Simulation summary

* Zn₃S₂Se [P3m1], under biaxial strain of +2.4% in the (11-20) plane: Stillinger-Weber (force field) energy relative to the unstrained cell 9.001 meV/atom, mean in-plane stress, positive in tension 2.829 GPa
* Ge2Sc2Te5 [P-3m1], -2.4% biaxial strain in the (0001) plane: rVV10 energy relative to the unstrained cell 8.989 meV/atom, mean in-plane stress, positive in tension -2.080 GPa
* cesium niobium aluminum carbide (Cs₃NbAl₂C₃) [P-62m], sheared by +2.25% between the [1-100] and [11-20] axes: SevenNet-l3i5 (machine-learned potential) energy relative to the unstrained cell 1.196 meV/atom, shear stress 0.759 GPa
* cadmium chloride (CdCl₂) [R-3m], +2% equibiaxial strain in (0001), other strain components zero: DFT (LDA) energy relative to the unstrained cell 4.877 meV/atom, mean in-plane stress, positive in tension 1.600 GPa
* W-Mo compound WMo₂ [Fmmm], ε_[010] = -1%, uniaxial: MACE-MPA-0 (machine-learned potential) energy relative to the unstrained cell 1.599 meV/atom, uniaxial stress, positive in tension -3.257 GPa
* V-Fe-Al compound VFe₂Al [Fm-3m], under biaxial strain of +2% in the (110) plane: DFT-PBE energy relative to the unstrained cell 12.06 meV/atom, mean in-plane stress, positive in tension 8.052 GPa
* hcp Ag [P6₃/mmc], under biaxial strain of -1.2% in the (10-10) plane: PET-OMat-S (machine-learned potential) energy relative to the unstrained cell 1.811 meV/atom, mean in-plane stress, positive in tension -1.327 GPa
* Cd₆TeS₃Se₂ [Cm], under biaxial strain of -0.5% in the (001) plane: MACE-MPA-0 (machine-learned potential) energy relative to the unstrained cell 0.252 meV/atom, mean in-plane stress, positive in tension -0.277 GPa
* ordered Mg₀.₅Cd₀.₅Cl₂, two-dimensional crystal, uniaxial strain of +4% in the sheet plane, transverse to the shortest primitive vector, no Poisson relaxation: PET-OMAD-S+D3(BJ) (machine-learned potential) energy relative to the unstrained cell 6.558 meV/atom, uniaxial stress, positive in tension 1.284 N/m
* potassium niobium oxide (KNbO₃) [Pm-3m], under uniaxial strain of -2.4% in the [111] direction, other dimensions fixed: MACE-MPA-0 (machine-learned potential) energy relative to the unstrained cell 6.718 meV/atom, uniaxial stress, positive in tension -6.816 GPa
* Ge4Se3Te [Pm], -1% biaxial strain in the (001) plane: rev-vdW-DF2 energy relative to the unstrained cell 1.622 meV/atom, mean in-plane stress, positive in tension -0.992 GPa
* lanthanum zinc titanium oxide (La₂ZnTi₃O₁₀) [I-4m2], under biaxial strain of -0.5% in the (001) plane: SevenNet-l3i5 (machine-learned potential) energy relative to the unstrained cell 0.427 meV/atom, mean in-plane stress, positive in tension -1.080 GPa
* WC-type MoN [P-6m2], -3% biaxial strain in the (10-10) plane, other dimensions held: SevenNet-0 (machine-learned potential) energy relative to the unstrained cell 47.41 meV/atom, mean in-plane stress, positive in tension -26.78 GPa
* zinc manganese telluride (ZnMn₂Te₄) [Fd-3m], under biaxial strain of -1.5% in the (111) plane: CHGNet 0.3.0 (machine-learned potential) energy relative to the unstrained cell 0.935 meV/atom, mean in-plane stress, positive in tension -0.324 GPa
* SnSi5Ge6 [Cm], +2.4% uniaxial strain along [100], other dimensions held: GFN1-xTB (tight binding) energy relative to the unstrained cell 5.492 meV/atom, uniaxial stress, positive in tension 2.984 GPa
* α-cristobalite SiO₂, ε_[110] = -1%, uniaxial: Vashishta (force field) energy relative to the unstrained cell 0.227 meV/atom, uniaxial stress, positive in tension -0.532 GPa
* In₄Al₂N₃As₃ [Pmm2], under biaxial strain of -2% in the (001) plane: MACE-MPA-0 (machine-learned potential) (remark: doubtful: it relaxed to a cell whose proportions differ from the given one's by over 8%) energy relative to the unstrained cell 2.627 meV/atom, mean in-plane stress, positive in tension -1.125 GPa
* ordered Mg₀.₅Zn₀.₅O [I-42d], under biaxial strain of -0.5% in the (100) plane: PBE+D3 energy relative to the unstrained cell 0.124 meV/atom, mean in-plane stress, positive in tension -0.387 GPa
* Cu2O [R-3m], +2.4% uniaxial strain along [1-100]: PET-OMAD-S (machine-learned potential) energy relative to the unstrained cell 0.192 meV/atom, uniaxial stress, positive in tension 0.116 GPa
* TiSiO4 [P2], +0.75% uniaxial strain along [010]: rigid-ion Morse (force field) energy relative to the unstrained cell 0.112 meV/atom, uniaxial stress, positive in tension 0.298 GPa
* titanium tantalum carbide (TiTaC₂) [P4/mmm], under uniaxial strain of +2% in the [100] direction, other dimensions fixed: MACE-MPA-0 (machine-learned potential) energy relative to the unstrained cell 7.685 meV/atom, uniaxial stress, positive in tension 11.27 GPa
* LiMgAs [F-43m], -0.75% uniaxial strain along [001]: PBE+D2 energy relative to the unstrained cell 0.270 meV/atom, uniaxial stress, positive in tension -0.602 GPa
* Be-Ir-Ga-Al compound Be₂Ir₄GaAl [R-3m], under biaxial strain of +1.6% in the (0001) plane: PET-OMat-S (machine-learned potential) energy relative to the unstrained cell 7.513 meV/atom, mean in-plane stress, positive in tension 5.884 GPa
* In₃GaSe₂S₂ [R3m], under biaxial strain of +0.8% in the (0001) plane: rev-vdW-DF2 energy relative to the unstrained cell 0.792 meV/atom, mean in-plane stress, positive in tension 0.639 GPa